{"formula": "O-adsorbed Ge(100) (θ = 9.4 O/nm², clean starting surface: p(2×2), buckled dimers)", "case": "1.28 nm² supercell", "xc": "r2SCAN+rVV10", "remark": "a rebuilt layer, which a real surface needn't reach; this method missed its lab check on level shifts", "shift of the vacuum level from the unmodified surface, relative to the potential deep in the slab [eV]": 0.65}
{"formula": "low-quartz SiO₂(0001), initially bare with surface Si-O-Si linkages, after 7.0 O per square nanometer are each substituted with 2 Cl", "case": "removal of one surface atom as SiCl4(g), 1.44 nm² supercell", "xc": "rev-vdW-DF2//r2SCAN+rVV10", "remark": "not checked against measurements; a rebuilt layer, which a real surface needn't reach; an upper bound", "E_removal (easiest site found, any ligands from the surface) [eV]": 3.44}
{"formula": "Ti(CH3)Cp adsorbed on N/Ti-terminated TiN(100)", "xc": "rev-vdW-DF2", "total net Bader charge summed over the adsorbate atoms [e]": 0.04, "ΔΦ upon adsorption (1 adsorbate per 1.07 nm²) [eV]": 0.16, "highest adsorbate normal-mode frequency (harmonic approximation) [cm⁻¹]": 3151}
{"formula": "the gas-phase reaction AlMe2(NHMe) → AlHMe2 + HN=CH2", "xc": "r2SCAN-D4//PBE0-D3(BJ)", "remark": "not checked against measurements; the saddle lies below the separated products", "enthalpy of activation at 298 K (one step) [kJ/mol]": 151.1}
{"formula": "gaseous IrCl3", "xc": "ωB97M-V//ωB97X-D3(BJ)", "ground-state spin degeneracy 2S+1": 3}
{"formula": "amorphous In-Ga-Zn oxide (In:Ga:Zn = 3:1:1)", "case": "O atom (bonded to 2 Ga and 1 Zn at 1.82 to 1.91 Å), defect-free, quenched sample 3", "xc": "r2SCAN with semicore states", "remark": "such values missed their lab check; a learned potential made the glass", "¹⁷O quadrupolar coupling constant C_Q [MHz]": 4.57}
{"formula": "reduced-density amorphous InGaZnO₄ (ρ = 4.75 g cm⁻³)", "case": "O atom (bonded to 3 In at 2.03 to 2.15 Å), defect-free quenched configuration #6", "xc": "r2SCAN meta-GGA", "remark": "such values missed their lab check; a learned potential made the glass", "¹⁷O quadrupolar coupling constant C_Q [MHz]": 5.92, "EFG asymmetry parameter η": 0.27}
{"formula": "O⁻ + WBr⁺ ion-pair channel of gas-phase WOBr under electron impact", "xc": "B2GP-PLYP-D3(BJ)//ωB97X-D3(BJ)", "remark": "not checked against measurements", "thermodynamic threshold (T = 0 K) [eV]": 14.10}
{"formula": "bare Ru(0001)", "case": "MoO2Cl2 adsorbed on a full inhibitor layer of ethanol (bound by EtOH → C2H5O* + ½ H2; 5.7 per nm²), less one molecule per cell,, 1.57 nm² cell", "xc": "r2SCAN+rVV10", "remark": "not checked against measurements; it binds more strongly between the inhibitors; the adsorbed precursor is ionized, so this holds only at about one per cell", "E_ads of the molecule (negative = bound) [eV]": -0.69}
{"formula": "amorphous In-Zn oxide (In:Zn = 1:3)", "case": "In atom (neighbours O at 2.09, 2.09, 2.18, 2.20 and 2.22 Å; nearest metal Zn at 2.96 Å; 4.6 Å from the defect) at interstitial H (charge 0; as H on metal; nearest metals Zn at 1.6 Å, Zn at 1.7 Å, Zn at 2.8 Å, In at 2.9 Å and Zn at 3.4 Å)", "xc": "r2SCAN meta-GGA", "remark": "a learned potential made the glass; the structure isn't a minimum in HSE06; this method's Ga and In couplings were 30 to 70% too small in two measured radicals; the isotropic part lacks core polarization; this form is never the stable one in HSE06", "¹¹⁵In isotropic hyperfine coupling constant [MHz]": -38.4, "¹¹⁵In hyperfine coupling tensor principal component (smallest in magnitude) [MHz]": -38.1, "¹¹⁵In hyperfine coupling tensor principal component (intermediate in magnitude) [MHz]": -38.1, "largest-magnitude principal value of the ¹¹⁵In hyperfine tensor [MHz]": -39.1}
{"formula": "diamond (C)", "case": "substitutional Zn dopant (ZnC), q = +1, S = 3/2, without phonon–carrier scattering, n_def = 1×10²⁰ cm⁻³", "xc": "r2SCAN + T-matrix and Boltzmann transport", "remark": "this method missed its lab check on dopants that give free carriers; leaves out scattering by the defect's spin or reorientation", "mean defect scattering rate of 4 THz phonons [ns⁻¹]": 2.2, "mean defect scattering rate of 6 THz phonons [ns⁻¹]": 95, "mean defect scattering rate of 8 THz phonons [ns⁻¹]": 250, "mean defect scattering rate of 12 THz phonons [ns⁻¹]": 52, "mean defect scattering rate of 16 THz phonons [ns⁻¹]": 92, "mean defect scattering rate of 24 THz phonons [ns⁻¹]": 100}
{"formula": "electron-impact cracking of GeCl(NH₂)₂ gas to GeCl(NH₂)⁺ + NH₂ + 2e⁻", "xc": "CCSD(T)//ωB97X-D3(BJ)", "remark": "not checked against measurements", "thermodynamic threshold (T = 0 K) [eV]": 10.97}
{"formula": "gas-phase TaF₅ + Si₂H₆ ligand-exchange product complex before dissociation into TaHF₄ and SiH₃SiH₂F", "case": "singlet state", "xc": "ωB97X-D3(BJ)", "Ta-F bond length (bond that breaks during the reaction) [angstrom]": 2.29, "Mayer bond order of the Ta–F bond broken in the reaction": 0.23, "Si-H bond length (bond that breaks during the reaction) [angstrom]": 2.57, "Mayer bond order of the Si–H bond broken in the reaction": 0.03, "d(Ta–H) for the bond formed by the reaction [angstrom]": 1.78, "Ta-H MBO (bond formed on reaction)": 0.92}
{"formula": "TaN", "sg": "No. 187", "case": "V_Ta–O complex, O coordinated by 2 Ta and 4 N, vacancy formation energy included, O from H₂O releasing H₂, removed Ta referenced to elemental Ta", "xc": "PBEsol on rescaled r2SCAN geometries", "remark": "not checked against measurements", "energy of solution ΔE_sol (ZPE not included) [eV]": 5.45, "impurity solution energy after r2SCAN zero-point correction [eV]": 5.27}
{"formula": "amorphous-phase In₂O₃", "case": "H atom (neighbours In at 1.88 Å (which has 4 O), In at 2.35 Å (4 O), In at 2.42 Å (5 O); nearest O at 2.86 and 2.89 Å) at an O vacancy holding one H (charge +1; as H on metal; the missing O was bonded to 3 In; nearest metals In at 2.2 Å, In at 2.2 Å, In at 2.3 Å, In at 3.8 Å and In at 3.8 Å)", "xc": "HSE06 on r2SCAN geometries", "remark": "such values missed their lab check, which had only other elements; a learned potential made the glass", "C_Q(²H) [MHz]": 0.041, "EFG asymmetry parameter η": 0.38}
{"formula": "Si(100)-2×1 slab with one NH₂ on every dimer atom on one side of the row and one H on every dimer atom on the other", "case": "reaction N-H* + SiH(NMe2)3 → N-SiH(NMe2)2* + HNMe2 (first ligand exchange), cell area 1.18 nm²", "xc": "transition-state theory on HSE06-D3(BJ)//r2SCAN+rVV10", "remark": "r2SCAN+rVV10 missed its lab check on barriers", "log10(kf/s⁻¹) at 100 °C starting from the adsorbed pre-reaction complex": -4.8, "log10(kf/s⁻¹) at 200 °C starting from the adsorbed pre-reaction complex": -1.3, "log10(kf/s⁻¹) at 300 °C starting from the adsorbed pre-reaction complex": 1.0, "log10(kf/s⁻¹) at 400 °C starting from the adsorbed pre-reaction complex": 2.5}
{"formula": "the aqueous cleavage of the Si-O bond of Si(OH)3-OSi(OH)3 (a cluster model of SiO2) by H2F3⁻", "case": "3 further explicit waters, etchant at 1 mol/L, associative path", "xc": "ωB97M-V/SMD//B3LYP-D4", "remark": "this method missed its lab check", "Gibbs free energy barrier at 25 °C (largest rise from the reactants or any preceding minimum) [kJ/mol]": 35.8, "log10 of the per-bond transition state theory rate in s⁻¹ at 25 °C in 1 M etchant": 6.5, "log k2 (Eyring, per bond, k2 in M⁻¹ s⁻¹, 25 °C, infinite dilution)": 7.2}
{"formula": "Ta_Mo-V_Se defect pair in a free-standing 2H-MoSe₂ monolayer", "xc": "HSE06 hybrid DFT", "remark": "not checked against measurements", "formation energy when neutral (from bcc Ta, bcc Mo and solid Se) [eV]": 2.41}
{"formula": "an isolated pair of neutral Na and Ge atoms", "case": "lowest electronic state found, spin-unrestricted", "xc": "scalar-relativistic r2SCAN", "Nα − Nβ at R = 1.6 Å": 3, "Nα − Nβ at R = 1.8 Å": 3, "Nα − Nβ at R = 2 Å": 3, "Nα − Nβ at R = 2.2 Å": 3, "Nα − Nβ at R = 2.4 Å": 3}
{"formula": "OH on Se's site in free-standing monolayer 1T-ZrSe2", "xc": "r2SCAN+rVV10", "remark": "a shallow level, mostly set by the cell's size; depends on the cell's size; one charge is never the lowest in HSE06 (negative U); such values missed their lab check", "(+/0) level relative to the valence band maximum [eV]": 0.69, "(+/0) level's depth below the conduction band minimum [eV]": 0.15, "position of the +1/0 defect transition level relative to E_vac [eV]": -5.30}
{"formula": "polar Pca2₁ phase of ZrO₂ with 6.25 cat.% Al and compensating vacancies on 1.56% of O sites", "case": "(111) film, in-plane biaxial strain +1%, a single quasi-random Zr₃₀Al₂O₆₃ configuration", "xc": "r2SCAN+rVV10", "remark": "not checked against measurements", "lattice parameter a [angstrom]": 5.287, "cell parameter b [angstrom]": 5.057, "c-axis lattice parameter [angstrom]": 5.074}
{"formula": "In-Ga-Zn oxide (amorphous, 1:1:4 metal atomic ratio)", "case": "Zn atom (bonded to 4 O; 3.56 Å from the defect) at an O vacancy holding one H (charge -1; as H on metal; the missing O was bonded to 4 Zn; nearest metals Zn at 1.1 Å, Zn at 1.6 Å, Zn at 2.2 Å, Zn at 3.2 Å and Zn at 3.3 Å)", "xc": "r2SCAN meta-GGA", "remark": "such values missed their lab check; a learned potential made the glass; metals trap two of the electrons, and in HSE06 such forms are almost never as stable as charge +1; includes a lasting rearrangement of the glass; the sign means little, as η is near 1", "⁶⁷Zn quadrupolar coupling constant C_Q [MHz]": -13.2, "EFG asymmetry parameter η": 0.97}
{"formula": "the gas-phase oxidative addition Ru(tmm)(CO)2 + Si2H6 → Ru(SiH3)2(tmm)(CO)2", "case": "tmm: trimethylenemethane", "xc": "PBE0-D3(BJ)//ωB97X-D3(BJ)", "remark": "the same calculation in ωB97M-V missed its lab check on activation energies", "enthalpic barrier at 298 K from infinitely separated reactants along the singlet reaction path [kJ/mol]": -29.5}
{"formula": "monoclinic HfO₂", "case": "O self-interstitial adjacent to an O self-interstitial (Oᵢ–Oᵢ), most favourable atomic arrangement for each defect charge", "xc": "r2SCAN meta-GGA", "remark": "the supercell may bias an open shell's anisotropy; not checked against measurements", "slope of defect formation energy vs. (001) biaxial tensile strain, charge state +1, Fermi level at VBM [meV/%]": -97, "formation energy change per unit tensile strain under [100] uniaxial stress, q = +1, EF at the valence band maximum [meV/%]": -15}
{"formula": "the reaction H2* → 2 H* on Rh(111) precovered with 2.5 acac per nm²", "case": "1.57 nm² cell, acac: acetylacetonate", "xc": "harmonic transition-state theory on rev-vdW-DF2", "remark": "this method missed its lab check on clean surfaces' barriers", "log10 of the forward rate constant in s⁻¹ at 200 °C": 13.0, "log10 of the forward rate constant in s⁻¹ at 300 °C": 13.1, "log10 of the forward rate constant in s⁻¹ at 400 °C": 13.1, "log10(k_rev/s⁻¹) at 300 °C, per site at unit coverages": 10.9, "base-10 logarithm of the reaction probability per incident gas molecule at 300 °C, if not blocked by the layer": 0.0}
{"formula": "In-Ga-Zn oxide (amorphous, 2:1:1 metal atomic ratio)", "case": "O vacancy (charge +1; the missing O was bonded to 1 Ga and 2 Zn; nearest metals Ga at 1.8 Å, Zn at 2.0 Å, Zn at 2.8 Å, Zn at 3.0 Å and Zn at 3.3 Å)", "xc": "HSE06 on r2SCAN geometries", "remark": "not checked against measurements; a learned potential made the glass; this form is never the stable one in HSE06", "overall ESR hyperfine broadening from In, Ga and H nuclei (standard deviation σ) [mT]": 92.5, "standard deviation of the complete electron paramagnetic resonance line shape from hyperfine coupling to all indium, gallium and hydrogen nuclei but the single largest contributor [mT]": 8.8, "spin delocalization (participation ratio, fraction of the ~170-atom cell)": 0.028}
{"formula": "monolayer MoS2", "case": "etch step F2(g) → 2 F (together on 1 S) (F2 breaking its F-F bond), 1.40 nm² cell", "xc": "rev-vdW-DF2//r2SCAN+rVV10", "remark": "not checked against measurements", "energy of reaction, separated reactants to product [eV]": -1.80}
{"formula": "gaseous P(NH2)", "case": "name: amidophosphorus", "xc": "ωB97M-V//ωB97X-D3(BJ)", "P 3p contribution to the orbital occupied by the extra electron at the optimized anion geometry [%]": 95, "rms radius of the added electron's orbital at the anion equilibrium geometry [angstrom]": 1.8}
{"formula": "gaseous HfCp(OMe)", "case": "name: (cyclopentadienyl)(methoxo)hafnium", "xc": "ωB97M-V//ωB97X-D3(BJ)", "remark": "spin-contaminated", "cation relaxation energy (E_relaxed − E_neutral geometry) [eV]": -0.33, "anion energy change on optimisation from the neutral molecule's geometry [eV]": -0.02}
{"formula": "gas-phase dissociative electron attachment e⁻ + AlMe2(SiMe3) → AlMe2 + SiMe3⁻", "xc": "CCSD(T)//ωB97X-D3(BJ)", "remark": "not checked against measurements", "thermodynamic threshold (T = 0 K) [eV]": 2.08}
{"formula": "In-Ga-Zn oxide (amorphous, 3:2:1 metal atomic ratio)", "case": "O atom (bonded to 3 In and 1 Zn at 2.06 to 2.27 Å), defect-free quenched configuration #2", "xc": "r2SCAN meta-GGA", "remark": "such values missed their lab check; a learned potential made the glass", "¹⁷O quadrupolar coupling constant C_Q [MHz]": 2.59, "EFG asymmetry parameter η": 0.76}
{"formula": "an isolated pair of neutral Ir and Pt atoms", "case": "lowest electronic state found, head-on collision, by centre-of-mass energy", "xc": "scalar-relativistic Hartree-Fock", "remark": "not checked against measurements; lacks spin-orbit coupling, which matters here", "apsis of the collision at 1 eV [angstrom]": 2.104, "apsis of the collision at 3 eV [angstrom]": 1.956, "apsis of the collision at 10 eV [angstrom]": 1.742, "apsis of the collision at 30 eV [angstrom]": 1.508, "apsis of the collision at 100 eV [angstrom]": 1.244, "apsis of the collision at 300 eV [angstrom]": 1.013}